DFT results

r²SCAN+rVV10 with HSE06 band edges run on orthorhombic InGaN2(100) [wurtzite (11-20)]/cubic AlAs(110), coincidence cell 2 finished: valence offset (film less substrate) = -1.49 eV, conduction offset (film less substrate) = -1.87 eV
r²SCAN+rVV10 with HSE06 band edges run on Fm-3m Ar(100) on Fm-3m MgO(100) finished: valence offset (film less substrate) = -4.92 eV, conduction offset (film less substrate) = -1.20 eV
r²SCAN+rVV10 with HSE06 band edges run on trigonal Ge2Sb2Te5(0001)/cubic InP(111)A, coincidence cell 2 finished: valence offset (film less substrate) = -0.109 eV, conduction offset (film less substrate) = -1.16 eV
r²SCAN+rVV10 with HSE06 band edges run on rock-salt MgO(100)/hexagonal SrAgP(10-10) finished: valence offset (film less substrate) = -3.43 eV, conduction offset (film less substrate) = 2.32 eV
r²SCAN+rVV10 with HSE06 band edges run on hexagonal WSe2(0001)/orthorhombic Ca2SnO4(010) finished: valence offset (film less substrate) = 1.43 eV, conduction offset (film less substrate) = -1.62 eV
r²SCAN+rVV10 with HSE06 band edges run on Fm-3m BaSe(100) on C2/m Sc2Si2O7(010) finished: valence offset (film less substrate) = 3.05 eV, conduction offset (film less substrate) = -0.666 eV
r²SCAN+rVV10 with HSE06 band edges run on F-43m CdSe(110) on P-4m2 InGaSb2(100) [zincblende (110)] finished: valence offset (film less substrate) = -1.40 eV, conduction offset (film less substrate) = -0.119 eV
r²SCAN+rVV10 with HSE06 band edges run on trigonal CaI2(0001)/rhombohedral AgInO2(01-12) finished: valence offset (film less substrate) = -0.892 eV, conduction offset (film less substrate) = 1.77 eV
r²SCAN+rVV10 with HSE06 band edges run on P4/nmm BiOCl(001) on Fd-3m Si(100), fit 2 finished: valence offset (film less substrate) = -3.14 eV, conduction offset (film less substrate) = -0.895 eV
r²SCAN+rVV10 with HSE06 band edges run on tetragonal Sr2TiO4(001)/orthorhombic Zn2SnO4(001) [spinel (100)] finished: valence offset (film less substrate) = -0.0503 eV, conduction offset (film less substrate) = 0.668 eV
r²SCAN+rVV10 with HSE06 band edges run on orthorhombic Bi2GeO5(110)/orthorhombic HfGeTe4(010) finished: valence offset (film less substrate) = -2.07 eV, conduction offset (film less substrate) = 0.814 eV
r²SCAN+rVV10 with HSE06 band edges run on P-4m2 AlInAs2(112) [zincblende (110)] on P63/mmc WS2(0001) finished: valence offset (film less substrate) = 0.104 eV, conduction offset (film less substrate) = -0.00182 eV
r²SCAN+rVV10 with HSE06 band edges run on rhombohedral KLuS2(10-14)/cubic GaAs(110) finished: valence offset (film less substrate) = -1.47 eV, conduction offset (film less substrate) = 0.510 eV
r²SCAN+rVV10 with HSE06 band edges run on monoclinic Bi2Se3O10(110)/cubic CaF2(111) finished: valence offset (film less substrate) = 2.13 eV, conduction offset (film less substrate) = -2.67 eV
r²SCAN+rVV10 with HSE06 band edges run on tetragonal ZnSnAs2(110)/cubic GaAs(110) finished: valence offset (film less substrate) = 0.0940 eV, conduction offset (film less substrate) = -0.568 eV
r²SCAN+rVV10 with HSE06 band edges run on monoclinic HgCdO2(100)/orthorhombic SrGd2O4(001) (remark: 4f levels left out) finished: valence offset (film less substrate) = -0.0495 eV, conduction offset (film less substrate) = -3.29 eV
r²SCAN+rVV10 with HSE06 band edges run on P-3m1 La2O2S(0001) on R-3m RbHoSe2(11-20), fit 4 (remark: 4f levels left out) finished: valence offset (film less substrate) = -0.960 eV, conduction offset (film less substrate) = 0.559 eV
r²SCAN+rVV10 with HSE06 band edges run on Fm-3m SrO(100) on P63mc AlN(10-10), fit 2 finished: valence offset (film less substrate) = -0.708 eV, conduction offset (film less substrate) = -1.58 eV
r²SCAN+rVV10 with HSE06 band edges run on Amm2 La4O4Se3(110) on F-43m AlP(110) finished: valence offset (film less substrate) = -0.0709 eV, conduction offset (film less substrate) = -0.107 eV
r²SCAN+rVV10 with HSE06 band edges run on Pnnm OsP2(101) on P-3m1 CaMg2As2(10-11) finished: valence offset (film less substrate) = 0.0500 eV, conduction offset (film less substrate) = -0.416 eV
r²SCAN+rVV10 with HSE06 band edges run on P-62m CaAgP(10-10) on Pm-3m BaSnO3(100) finished: valence offset (film less substrate) = 3.17 eV, conduction offset (film less substrate) = 0.727 eV
r²SCAN+rVV10 with HSE06 band edges run on orthorhombic PbO(100)/orthorhombic Si2N2O(100) finished: valence offset (film less substrate) = 1.62 eV, conduction offset (film less substrate) = -2.13 eV
r²SCAN+rVV10 with HSE06 band edges run on rhombohedral Bi2Se3(0001)/hexagonal Li3As(0001) finished: valence offset (film less substrate) = -0.748 eV, conduction offset (film less substrate) = -1.61 eV
r²SCAN+rVV10 with HSE06 band edges run on hexagonal MoTe2(0001)/cubic Cs2SnCl6(111) finished: valence offset (film less substrate) = 2.72 eV, conduction offset (film less substrate) = 0.0132 eV
r²SCAN+rVV10 with HSE06 band edges run on Fm-3m RbF(100) on P42/mnm SnO2(100) finished: valence offset (film less substrate) = 1.52 eV, conduction offset (film less substrate) = 6.41 eV
r²SCAN+rVV10 with HSE06 band edges run on rock-salt MgO(100)/cubic CdTe(100) finished: valence offset (film less substrate) = -2.10 eV, conduction offset (film less substrate) = 3.30 eV
r²SCAN+rVV10 with HSE06 band edges run on zinc-blende ZnTe(100)/hexagonal AlN(10-10) finished: valence offset (film less substrate) = 2.12 eV, conduction offset (film less substrate) = -1.49 eV
r²SCAN+rVV10 with HSE06 band edges run on orthorhombic PtO2(100)/cubic Si(110), coincidence cell 2 finished: valence offset (film less substrate) = -0.768 eV, conduction offset (film less substrate) = 0.230 eV
r²SCAN+rVV10 with HSE06 band edges run on F-43m ScPtSb(110) on P63/mmc MoTe2(0001) finished: valence offset (film less substrate) = 1.08 eV, conduction offset (film less substrate) = 0.649 eV
r²SCAN+rVV10 with HSE06 band edges run on B1 KI(100)/orthorhombic Ca2Si(001) finished: valence offset (film less substrate) = -4.10 eV, conduction offset (film less substrate) = -0.0691 eV
r²SCAN+rVV10 with HSE06 band edges run on rhombohedral CuGaO2(01-12)/monoclinic Ba2ZnO3(001) finished: valence offset (film less substrate) = 0.711 eV, conduction offset (film less substrate) = -1.32 eV
r²SCAN+rVV10 with HSE06 band edges run on chalcopyrite CuInTe2(110)/cubic LaP(100), coincidence cell 2 finished: valence offset (film less substrate) = 0.154 eV, conduction offset (film less substrate) = 0.911 eV